{"formula": "K4Si2AsP3", "sg": "Cm", "xc": "MACE-MPA-0+D3(BJ) (machine-learned potential)", "isotropic shear modulus μ (Hill approximation) [GPa]": 11.54, "Young's modulus E in the Hill approximation [GPa]": 30.99, "highest Γ-point phonon frequency of the simulation cell [cm^-1]": 433.4, "energy of mixing ΔE_mix (reference states: K2SiP2 and K2SiAs2, both in space group Ibam) [meV/atom]": 3.425, "Poisson's ratio from the Hill-averaged bulk and shear moduli": 0.343, "speed of sound (longitudinal, polycrystalline) [km/s]": 4.520}
{"formula": "Cd3Hg2Zn2S7", "sg": "R3m", "xc": "PET-OMat-S (machine-learned potential)", "isotropic shear modulus μ (Hill approximation) [GPa]": 19.32, "Young's modulus E in the Hill approximation [GPa]": 51.83, "second-order elastic constant C11 [GPa]": 82.02, "second-order elastic constant C12 [GPa]": 38.60, "second-order elastic constant C13 [GPa]": 37.59, "second-order elastic constant C33 [GPa]": 99.65}
{"formula": "Ti5MnRh4", "sg": "P4/mmm", "xc": "PET-OMat-S (machine-learned potential)", "isotropic shear modulus μ (Hill approximation) [GPa]": 53.80, "Young's modulus E in the Hill approximation [GPa]": 146.8, "second-order elastic constant C11 [GPa]": 265.3, "second-order elastic constant C12 [GPa]": 114.3, "second-order elastic constant C13 [GPa]": 160.4, "second-order elastic constant C33 [GPa]": 228.1}
{"formula": "SnSi4Ge4C", "sg": "Cm", "xc": "MACE-MPA-0 (machine-learned potential)", "isotropic shear modulus μ (Hill approximation) [GPa]": 30.51, "Young's modulus E in the Hill approximation [GPa]": 79.74, "highest Γ-point phonon frequency of the simulation cell [cm^-1]": 544.1, "energy of mixing ΔE_mix (reference states: SnSi8C and SnGe8C, both in space group Cm) [meV/atom]": -10.06, "Poisson's ratio from the Hill-averaged bulk and shear moduli": 0.307, "HV (empirical estimate) [GPa]": 4.607}
{"formula": "Hf5C4N", "sg": "I4/m", "xc": "PET-OMat-S (machine-learned potential)", "isotropic shear modulus μ (Hill approximation) [GPa]": 179.8, "Young's modulus E in the Hill approximation [GPa]": 432.6, "second-order elastic constant C11 [GPa]": 498.5, "second-order elastic constant C12 [GPa]": 118.7, "second-order elastic constant C13 [GPa]": 108.3, "second-order elastic constant C33 [GPa]": 514.1}
{"formula": "Ba4In2O", "sg": "I41/amd", "xc": "SevenNet-0 (machine-learned potential)", "remark": "doubtful: it relaxed to a cell whose proportions differ from the given one's by over 8%", "isotropic shear modulus μ (Hill approximation) [GPa]": 11.84, "Young's modulus E in the Hill approximation [GPa]": 31.72, "second-order elastic constant C11 [GPa]": 52.85, "second-order elastic constant C12 [GPa]": 28.78, "second-order elastic constant C13 [GPa]": 23.77, "second-order elastic constant C33 [GPa]": 42.54}
{"formula": "KNaLiRhH6", "sg": "F-43m", "xc": "PET-OMAD-S (machine-learned potential)", "isotropic shear modulus μ (Hill approximation) [GPa]": 24.63, "Young's modulus E in the Hill approximation [GPa]": 60.11, "highest Γ-point phonon frequency of the simulation cell [cm^-1]": 1908, "energy of mixing ΔE_mix (reference states: Na2LiRhH6 and K2LiRhH6, both in space group Fm-3m) [meV/atom]": 11.94, "Poisson's ratio from the Hill-averaged bulk and shear moduli": 0.220, "speed of sound (longitudinal, polycrystalline) [km/s]": 4.975}
{"formula": "Na3LiBe4Sb4", "sg": "I4mm", "xc": "PET-OMAD-S (machine-learned potential)", "isotropic shear modulus μ (Hill approximation) [GPa]": 17.33, "Young's modulus E in the Hill approximation [GPa]": 43.65, "highest Γ-point phonon frequency of the simulation cell [cm^-1]": 467.7, "energy of mixing ΔE_mix (reference states: NaBeSb and LiBeSb, both in space group P4/nmm) [meV/atom]": 10.70, "Poisson's ratio from the Hill-averaged bulk and shear moduli": 0.260, "speed of sound (longitudinal, polycrystalline) [km/s]": 3.630}
{"formula": "TaV3Pt4", "sg": "Fmm2", "xc": "SevenNet-0 (machine-learned potential)", "isotropic shear modulus μ (Hill approximation) [GPa]": 28.73, "Young's modulus E in the Hill approximation [GPa]": 82.60, "highest Γ-point phonon frequency of the simulation cell [cm^-1]": 212.4, "energy of mixing ΔE_mix (reference states: VPt and TaPt, both in space group Pmma) [meV/atom]": -32.83, "Poisson's ratio from the Hill-averaged bulk and shear moduli": 0.438, "speed of sound (longitudinal, polycrystalline) [km/s]": 4.117}
{"formula": "RuSnSe", "sg": "P21/c", "xc": "PET-OMAD-S (machine-learned potential)", "isotropic shear modulus μ (Hill approximation) [GPa]": 46.05, "Young's modulus E in the Hill approximation [GPa]": 121.5, "Poisson's ratio from the Hill-averaged bulk and shear moduli": 0.319, "speed of sound (longitudinal, polycrystalline) [km/s]": 4.556, "polycrystalline transverse sound velocity [km/s]": 2.351, "Debye temperature derived from elastic moduli [K]": 289.4}
{"formula": "Cs4CuBr3", "sg": "Cmmm", "xc": "GGA-PBEsol", "isotropic shear modulus μ (Hill approximation) [GPa]": 5.11, "Young's modulus E in the Hill approximation [GPa]": 13.25, "highest Γ-point phonon frequency of the simulation cell [cm^-1]": 80.07, "Poisson's ratio from the Hill-averaged bulk and shear moduli": 0.295, "speed of sound (longitudinal, polycrystalline) [km/s]": 2.179, "polycrystalline transverse sound velocity [km/s]": 1.174}
{"formula": "AlB2N2P", "sg": "I-4m2", "xc": "MACE-MPA-0 (machine-learned potential)", "isotropic shear modulus μ (Hill approximation) [GPa]": 90.65, "Young's modulus E in the Hill approximation [GPa]": 227.9, "second-order elastic constant C11 [GPa]": 313.5, "second-order elastic constant C12 [GPa]": 31.48, "second-order elastic constant C13 [GPa]": 120.0, "second-order elastic constant C33 [GPa]": 236.7}
{"formula": "Nb4Ni3PtSi8", "sg": "I-42m", "xc": "PET-OMat-S (machine-learned potential)", "isotropic shear modulus μ (Hill approximation) [GPa]": 79.50, "Young's modulus E in the Hill approximation [GPa]": 205.1, "highest Γ-point phonon frequency of the simulation cell [cm^-1]": 386.6, "energy of mixing ΔE_mix (reference states: NbNiSi2 and NbPtSi2, both in space group P4/nmm) [meV/atom]": -6.304, "Poisson's ratio from the Hill-averaged bulk and shear moduli": 0.290, "speed of sound (longitudinal, polycrystalline) [km/s]": 6.204}
{"formula": "SnSi2Ge3", "sg": "C2221", "xc": "GFN1-xTB (tight binding)", "isotropic shear modulus μ (Hill approximation) [GPa]": 33.56, "Young's modulus E in the Hill approximation [GPa]": 87.58, "Poisson's ratio from the Hill-averaged bulk and shear moduli": 0.305, "HV (empirical estimate) [GPa]": 5.068, "speed of sound (longitudinal, polycrystalline) [km/s]": 5.181, "polycrystalline transverse sound velocity [km/s]": 2.745}
{"formula": "Ca2MgCu4", "sg": "I4/mcm", "xc": "PET-OMAD-S (machine-learned potential)", "isotropic shear modulus μ (Hill approximation) [GPa]": 9.30, "Young's modulus E in the Hill approximation [GPa]": 26.29, "second-order elastic constant C11 [GPa]": 74.76, "second-order elastic constant C12 [GPa]": 45.76, "second-order elastic constant C13 [GPa]": 33.70, "second-order elastic constant C33 [GPa]": 78.70}
{"formula": "HfZrTiNi4As2P2", "sg": "Pm", "xc": "SevenNet-0 (machine-learned potential)", "isotropic shear modulus μ (Hill approximation) [GPa]": 49.55, "Young's modulus E in the Hill approximation [GPa]": 133.1, "highest Γ-point phonon frequency of the simulation cell [cm^-1]": 362.9, "energy of mixing ΔE_mix (reference states: HfZrTiNi4As4 and HfZrTiNi4P4, both in space group Pm) [meV/atom]": -12.20, "Poisson's ratio from the Hill-averaged bulk and shear moduli": 0.343, "speed of sound (longitudinal, polycrystalline) [km/s]": 5.203}